Computed values

[optB88-vdW//rev-vdW-DF2] H2(ads) → 2 H(ads) on Ir(111) covered with 2.9 PF3 nm⁻², A = 1.03 nm² (remark: not checked against measurements): ΔEr (each adsorbed species calculated separately) = -0.77 eV
[B2GP-PLYP-D3(BJ)//ωB97X-D3(BJ)] gas-phase ion-pair formation e⁻ + Co(CO)2(NO)(SMe2) → Co(CO)(NO)(SMe2)⁻ + CO⁺ + e⁻ (remark: not checked against measurements): thermochemical threshold at 0 K = 15.01 eV
[r²SCAN+rVV10 with HSE06 band edges] ordered Mg0.5Zn0.5Se (P-4m2, no. 115), vanadium at the Mg position, ordered phase of the alloy (remark: this method missed its lab check on levels): zero-phonon line (ZPL) for hole capture at q = 0 = 1.79 eV, relaxation energy for hole capture in charge state 0 = 0.47 eV, average phonon energy ⟨ħω⟩ for hole trapping at a defect of charge 0 = 23 meV, lower-bound Huang-Rhys factor for capture of a hole by the defect with charge 0 = 20.1, classical barrier height Eb for nonradiative h⁺ capture at q = 0 = 0.94 eV, free-to-bound emission linewidth at 300 K (hole capture in charge state 0) = 0.38 eV
[DD-PBE0 on HSE06 geometries] BN (F-43m), Fe on B's site, charge 0, spin 5/2, about Td symmetry, nucleus: B with 4 N at 1.55 to 1.57 Å, 4.44 Å from the atom with the most spin, mean of 12 alike: isotropic component of the boron-11 hyperfine interaction = -0.06 MHz, axial part b of the boron-11 hyperfine tensor (where A∥ = a + 2b) = 0.29 MHz, ¹¹B quadrupolar coupling constant CQ = -0.10 MHz, Voronoi atomic spin population ρ = 0.000 electrons
[r²SCAN] In-Ga-Zn oxide (amorphous, 1:1:2 metal atomic ratio), Zn atom (bonded to 4 O at 1.89 to 2.06 Å), pristine structure from quench run 8 (remark: such values missed their lab check; a learned potential made the glass): ⁶⁷Zn NQCC (C_Q) = 26.5 MHz, quadrupole asymmetry parameter η = 0.34
[HSE] interstitial H in non-crystalline In-W oxide of metal ratio In:W = 5:1, 165-atom model no. 6 (remark: a learned potential made the glass; not checked against measurements; the RPA puts such levels lower in energy): charge transition level ε(+1/-1) below the CBM using the lowest-energy site of each charge state (-1 state restricted to the hydride) = -0.73 eV, Ec − E(+1/-1), lowest-energy site for each charge state = -0.39 eV
[ωB97M-V/SMD//B3LYP-D4] splitting of the Si–Si bond of the SiGe model cluster Si(OH)3-Si(SiH3)(GeH3)2 on reaction with the F⁻ anion under aqueous conditions, extra explicit waters: 3, etchant: 1 M, mechanism: associative (remark: this method missed its lab check): G_rel of the product complex (25 °C, reference: infinitely separated reactants) = -71.9 kJ/mol
[HISS] oxygen-vacancy–chlorine complex near the interface of o-Hf0.5Zr0.5O2(100) grown on a-Al2O3, depth in a-Al2O3 = 0.0 Å, relative to interface 1 (remark: one site in one model; not checked against measurements): binding energy with respect to atomic Cl (positive = exothermic binding), q = +1 → +1 = 2.96 eV, binding energy with respect to atomic Cl (positive = exothermic binding), q = 0 → 0 = 2.35 eV, binding energy with respect to atomic Cl (positive = exothermic binding), q = -1 → -1 = 2.28 eV, binding energy with respect to atomic Cl (positive = exothermic binding), q = -2 → -2 = 2.65 eV, binding energy (positive if bound) relative to a free Cl atom (Fermi level at the CBM of orthorhombic Hf0.5Zr0.5O2) = 2.52 eV
[LAK on r²SCAN geometries] amorphous In-Zn oxide (In:Zn = 5:1), In atom (bonded to 6 O; 3.64 Å from the defect) at two interstitial H from a split H2 (charge 0; as one H on metal and a hydroxyl; the metals nearest to either H are In at 1.8 Å, Zn at 2.3 Å, Zn at 2.4 Å, In at 2.8 Å and In at 2.8 Å) (remark: such values missed their lab check, which had only other elements; a learned potential made the glass): indium-115 quadrupolar coupling C_Q = 116 MHz
[r²SCAN] WC (P-6m2, no. 187), Ga diffusing by the vacancy mechanism, replacing carbon, with a carbon-site vacancy as its partner (remark: not checked against measurements): solute–vacancy binding energy (positive = attractive) = 0.40 eV
[RPBE] diffusion of the interstitial B along the Σ5 (310)[001] symmetric tilt grain boundary in θ-CuAl2 (remark: not checked against measurements; some host atoms leave their sites in the lowest form): migration activation energy Ea,m parallel to [001] = 0.54 eV
[optB88-vdW//rev-vdW-DF2] reaction Sc(Me-amd)(Cp)* → Sc(Cp)* + Me-amd* on Sc/Si-terminated ScSi(010) (axes c < a < b), Me-amd: N,N'-dimethylacetamidinate (remark: the same calculation in rev-vdW-DF2 missed its lab check): Ea from the adsorbed reactant = 1.93 eV
[r²SCAN+rVV10] Si(100)-(2×1):Cl with one Cl per dimer atom, etch step (*O)2(*SiCl)SiCl + Cl2(g) → (*O)2SiCl2 + *SiCl2 (Cl2 breaking the Si-Si dimer bond; O inserted in two of its back bonds), in-plane cell area of 1.18 nm² (remark: not checked against measurements): E_ads of the reactant (negative if bound) = -0.16 eV, ΔE (separated reactants → product) = -2.90 eV
[r²SCAN+rVV10 + harmonic transition-state theory on rescaled rev-vdW-DF2 geometries and vibrations] H penetration into Ru(10-11), 1.5 H atoms per nm², from the lowest-energy adsorption site to the lowest-energy subsurface site at depth ≤ 2.15 Å, without tunneling (remark: the same calculation in rev-vdW-DF2 missed its lab check): log10 of the rate coefficient in 1/s at 200 °C = -5.0, log10 of the rate coefficient in 1/s at 300 °C = -1.9, log10 of the rate coefficient in 1/s at 400 °C = 0.3
[transition-state theory on r²SCAN+rVV10] α-cristobalite SiO2(101) with 4.9 single silanols per nm², reaction O-SiCl3* + H2 → O-SiHCl2* + HCl (co-reactant's ligand exchange; following O-H* + SiCl4 → O-SiCl3* + HCl; the grafted Si is bonded to one O of the surface), 1.63 nm² cell (remark: this method missed its lab check on barriers): decadic logarithm of the rate of passage over the barrier (s⁻¹ per empty site) starting from gas at 1 Torr and 100 °C = -25.5, decadic logarithm of the rate of passage over the barrier (s⁻¹ per empty site) starting from gas at 1 Torr and 200 °C = -19.3, decadic logarithm of the rate of passage over the barrier (s⁻¹ per empty site) starting from gas at 1 Torr and 300 °C = -15.2, decadic logarithm of the rate of passage over the barrier (s⁻¹ per empty site) starting from gas at 1 Torr and 400 °C = -12.3
[PBEsol at r²SCAN's lattice] ferroelectric orthorhombic HfO2, C_{O}-H_{i} pair, defect charge +1, O site with CN = 3, C1 point symmetry: H-C bond distance at the defect site = 1.107 angstrom
[PBE0-D3(BJ) on r²SCAN+rVV10 geometries] Na2Si2O5 glass, reaction Si-O + HF → Si-F + H-O of one molecule with one Si-O bond, at one 1.57 Å bond chosen for a low-energy saddle point, where the Si under attack has 4 O neighbours and the leaving O has 1 Si and 3 Na, its other bonds lying at 94°, 99° and 127° to this one (remark: barely checked against measurements; a learned potential made the glass; other bonds change too; probably about 0.2 eV too low, to judge by coupled cluster on molecules; the search is unsure in glasses with a metal; includes the molecule's move from another atom, where it may react more easily; the attacked bond doesn't fully break; a higher saddle may lie on the way): barrier to reaction from the molecule's energetically most favourable state beside the bond = 0.08 eV
[r²SCAN] cubic Y2O3 (Ia-3, no. 206), Si_{Y}-O_{i} pair, charge +1, C1 symmetry, local vibrational mode: the highest of 5, mainly a stretch of O-O (remark: its lab check passed, but had no case like this): ²⁸Si→³⁰Si isotope shift of the harmonic frequency for the defect's Si atom = -2.4 cm^-1, change in harmonic vibrational frequency upon ¹⁸O labeling of the ¹⁶O atom of the defect = -24.7 cm^-1, isotopic shift in harmonic frequency on substituting ¹⁸O for ¹⁶O at a site 1.47 Å from the defect's O = -18.2 cm^-1
[PBEsol on r²SCAN+rVV10 geometries] ferroelectric Pca2_1 Hf0.5Zr0.5O2(001) film sandwiched between N-terminated TiN(111) electrodes under short-circuit conditions, 8 cation planes thick, ordered alloy, rock-salt TiN strained to fit the film, abrupt single-domain model, polarization counted from cubic fluorite, with 1/2 O added for each outermost cation at its top interface, at the top electrode (remark: the same calculation in r2SCAN+rVV10 missed its lab check; an electrode reconstructed; includes any change in the interface's bonding): ferroelectric modulation of the electron barrier height (polarisation away from minus towards the electrode) = 0.44 eV
[GGA-PBEsol] (Sc, Mo)-codoped t-Hf0.5Zr0.5O2 (P42/nmc) with dopants on 12.5% and 6.25% of cation sites, respectively, unstressed, disorder represented by a single Hf13Zr13Sc4Mo2O64 quasirandom cell (remark: not checked against measurements; the tetragonal cell is distorted, and is tetragonal only on average): orientationally averaged ε∞ = 5.51
[ωB97M-V/SMD//B3LYP-D4] first transition state in the aqueous cleavage of the Si-O bond of Si(NH2)3-OSiH3 (a cluster model of silicon oxynitride) by two HF, 3 further explicit waters, etchant at 1 mol/L, its parts already together, associative path; at this point: Si-F forms and H transfer: Wiberg bond order (WBO) of the silicon–oxygen bond to the leaving group = 0.75, IAO atomic charge at the Si centre = 1.82 e, leaving O atom charge (IAO) = -1.00 e, WBI of the forming Si–F bond = 0.08
[HSE06 on r²SCAN geometries] non-crystalline In-Zn oxide of metal composition In:Zn = 1:3, O atom (bonded to 3 Zn; 3.32 Å from the defect) at interstitial H (charge +1; as a hydroxyl; nearest metals Zn at 2.4 Å, Zn at 2.5 Å, Zn at 2.7 Å, In at 2.8 Å and Zn at 3.0 Å) (remark: such values missed their lab check; a learned potential made the glass): ¹⁷O quadrupole coupling C_Q (eQV_zz/h) = 4.26 MHz
[PBEsol on r²SCAN+rVV10 geometries] perovskite BaTiO3 with 1 In for Ti and 1 F for O in 8 formula units, lowest arrangement found, stress-free, space group P1, pseudocubic axes a ≤ b ≤ c (remark: not checked against measurements): mean Z*aa(Ba) = 2.78 e, mean barium dynamical effective charge along the b axis = 2.78 e, site-averaged BEC of Ba along c = 2.84 e, mean Z*aa(Ti) = 6.04 e, mean titanium dynamical effective charge along the b axis = 5.80 e, site-averaged BEC of Ti along c = 5.52 e
[HSE] dangling-bond center Ga2In≡As• with added Cl near the interface of Al2O3-capped In0.5Ga0.5As(110), In0.5Ga0.5As side of interface 2, the lower (110) face of In0.5Ga0.5As against Al2O3, 1.0 Å in (remark: one site in one model; one charge is only metastable; a lower structure may be missing; the passivant doesn't stay bonded at the defect; the defect moves or rebonds away from this site; this method missed its lab check): Fermi level position above the In0.5Ga0.5As VBM where the stable charge state changes between -1 and -2 = 0.92 eV